SnBiSbTe4 (R3m), 2D sheet, 1L by r2SCAN+rVV10 (remark: doubtful: it includes the strain energy of another functional's geometry) → E_f -0.2 eV/atom
CdSc2O4 (R3m) by DFT (PBEsol) → E_f -2.8 eV/atom
MgSnZn8O10 (P-4) by DFT (PBE) → E_f -1.4 eV/atom
Be2BiI (P3m1) by DFT (PBEsol) → E_f 0.2 eV/atom
Sc2Pt3Si2 (Pbam) by vdW-DF-cx (remark: doubtful: it includes the strain energy of another functional's geometry) → E_f -1.2 eV/atom
TaMoN2 (P-3m1) by PBE+rVV10L (remark: doubtful: it includes the strain energy of another functional's geometry) → E_f -0.8 eV/atom
W3Zr2Si4 (C2/m) by MACE-MPA-0 (machine-learned potential) → E_f 0.0 eV/atom
In2PAs (I-42d) by DFT-LDA (remark: doubtful: it includes the strain energy of another functional's geometry) → E_f -0.2 eV/atom